LDA+U run on ordered Mg₀.₅Zn₀.₅O [P4/mmm, No. 123], +3% biaxial strain in the (001) plane (remark: without LO-TO splitting) finished: top zone-centre optical mode = 559 cm^-1